Simulation summary

According to r²SCAN on r²SCAN+rVV10 geometries, the reaction Si-O + NH3 → Si-NH2 + H-O of one molecule with one Si-O bond in amorphous SiO2 containing one OH for every six silicon atoms (simulated as Si36O75H6) (one site picked for a low-lying product, d(Si–O) = 1.62 Å, ∠Si–O–Si = 152°, attacked Si bound to 4 O, leaving O to 2 Si) (remark: barely checked against measurements; the glass is a bond-switching model; probably about 0.2 eV too low, to judge by coupled cluster on molecules) has a transition-state energy (relative to the free gas and the empty glass) of 0.91 eV and an activation barrier (from the molecule's lowest state beside the bond) of 1.50 eV.
At the RPBE on rescaled r²SCAN geometries level, C at a vacancy trap on the Al sublattice of RhAl in Pm-3m (C coordinated by 1 Al and 4 Rh) (remark: not checked against measurements) shows a binding energy of interstitial C to the vacancy (positive if they attract, without zero-point energy) of 0.38 eV and a binding energy of interstitial C to the vacancy (positive if they attract, with zero-point energy from r2SCAN) of 0.41 eV.
According to rev-vdW-DF2//r²SCAN+rVV10, a neutral Sn atom on Si's site in H-covered Si(001)-2×1 (2.36 nm² cell) (remark: r2SCAN+rVV10 missed its lab check) has a segregation energy from the ninth atomic layer to the sixth atomic layer (negative if favourable) of -0.02 eV.
At the r²SCAN + Landauer transport level, the asymmetric 48.2° grain boundary (5 -7 1)/(-1 -1 1) (Σ15) in CsCl-type IrAl (remark: this method missed its lab check on pure metals' clean boundaries; may not be converged) shows a specific resistance of 8.04 fΩ m², a mean electron reflection probability (incident from the (5 -7 1) grain) of 72.0 %, a mean electron reflection probability (incident from the (-1 -1 1) grain) of 70.6 % and a Landauer conductance per area of 0.08868 ×10¹⁵ S/m².
At the HSE06 on r²SCAN+rVV10 geometries level, Bernal-stacked bilayer BN in the parallel Ab Bc configuration (-4% equibiaxial strain, bottom-up stacking notation, uppercase anions) (remark: not checked against measurements; the conduction edge is a shallow state that may depend on the vacuum's width) shows a conduction band minimum relative to the vacuum above (at Γ) of -0.733 eV, a share of the conduction band minimum on layer 1 from the bottom of 44 % and a share of the conduction band minimum on layer 2 from the bottom of 56 %.
According to PBE0-D3(BJ), the gas-phase reaction B(NEt2)3 + HF → BF(NEt2)2 + HNEt2 (remark: not checked against measurements; the barrier from the reactants' complex may be much higher) has an activation enthalpy at 298 K (one step, from separated reactants) of 40.4 kJ/mol and an activation entropy at 298 K and 1 bar (one step, from separated reactants) of -141 J/(mol K).
According to PBEsol ΔSCF on r²SCAN+rVV10 geometries, an O atom (bonded to C and Al, and to Al of the surface) of intact adsorbed AlMe2(OiPr) on clean α-Al2O3(0001) surface (surface coverage 0.73 nm⁻²) (remark: not checked against measurements; at best metastable, as a reacted form is lower) has a core-level O 1s binding-energy shift (relative to O bonded to C and Al in gaseous AlMe2(OiPr)) of 0.60 eV.
At the PBEsol level, vanadium (V, which isn't a vacancy) on Al's site in Al in Fm-3m (remark: this method missed its lab check) shows an isotropic principal value of the elastic dipole (positive if it expands the crystal) of -3.2 eV.
At the r2SCAN level, slip by 1/2[1-10] on (111) in Si in Fd-3m (in the shuffle set) (remark: not checked against measurements) shows a unstable stacking fault energy (relaxed only along the normal) of 1842 mJ/m², a fraction of the slip at the energy's maximum (relaxed only along the normal) of 0.5 and a greatest restoring stress (relaxed only along the normal) of 16.52 GPa.
According to rev-vdW-DF2, atomic N adsorbed on Si-terminated tetragonal MoSi2(112) precovered with 9.7 N per nm² (supercell area of 1.24 nm²) (remark: the surface itself rearranges; the layer rearranges into a lower form than its reference; the layer has a lower arrangement that the search missed; may include a further rebuilding of the surface) has a shortest bond from adsorbate N to surface Si of 1.69 Å and a shortest bond from adsorbate N to surface Mo of 2.29 Å.
At the ωB97X-D3(BJ) level, gaseous AsHF2 (name: difluoroarsine) shows a harmonic wavenumber (mode 1 of 6 in ascending order) of 267 cm-1, a harmonic wavenumber (mode 2 of 6 in ascending order) of 689 cm-1, a harmonic wavenumber (mode 3 of 6 in ascending order) of 714 cm-1, a harmonic wavenumber (mode 4 of 6 in ascending order) of 832 cm-1, a harmonic wavenumber (mode 5 of 6 in ascending order) of 867 cm-1 and a harmonic wavenumber (mode 6 of 6 in ascending order) of 2192 cm-1.
At the PBEsol ΔSCF on r²SCAN+rVV10 geometries level, a Cl atom (bonded to Ge of the surface) of reacted SiH2Cl2 (split into ClH2Si (on Ge) and Cl (on Ge)) on bare Ge(100), with buckled dimers (p(2×2)) (coverage 0.78 per nm²) (remark: its lab check passed, but had no case like this; other products may be lower) shows a core-level Cl 2p3/2 binding energy (from the vacuum level of the adsorbate-free surface, calibrated to one measured line) of 203.10 eV.
According to HSE06-D3(BJ)//r²SCAN+rVV10 with a ωB97M-V cluster correction, the etch step (*N)2(*NH)SiF + HF(g) → (*N)2SiF2···*NH2 (HF adding across the Si-N back bond (to *NH), with a neighbouring group of the surface as the proton's relay) on β-Si3N4(0001) with OH and NH coverages of 6.0 and 6.0 nm⁻² (cell area 1.50 nm²) (remark: not checked against measurements; the surface is metastable, as it has a lower form) has an adsorption energy before reaction (negative if bound) of -0.51 eV and a reaction energy (from the separated reactants to the product) of 0.30 eV.
At the rev-vdW-DF2 level, the surface reaction CHCO_ads → CH_ads + CO_ads over W(110) (remark: this method missed its lab check) shows an activation barrier from the adsorbed reactant of 0.82 eV.
According to ωB97M-V//ωB97X-D3(BJ), gaseous AlMe2(CH2Ph) (name: (benzyl)dimethylaluminium) (remark: not checked against measurements) has an adiabatic electron affinity of 0.09 eV and an anion vertical detachment energy of 0.82 eV.
According to scalar-relativistic PBE0, the isolated neutral O–As diatomic system (lowest-lying state found, measured from the free-atom dissociation limit) (remark: not checked against measurements) has an interaction energy (0.45 Å apart) of 732.7 eV, an interaction energy (0.5 Å apart) of 535.3 eV, an interaction energy (0.6 Å apart) of 304.1 eV, an interaction energy (0.7 Å apart) of 182.6 eV, an interaction energy (0.8 Å apart) of 109.8 eV and an interaction energy (0.9 Å apart) of 62.58 eV.